Simulation summary

Crystal	System	Functional	Remark	Energy of substitution [eV]
L12 Fe$_3$Ge	manganese substitutional on germanium (Mn$_\text{Ge}$), 1 in 8	SOGGA	doubtful: it includes the strain energy of another functional's geometry	1.72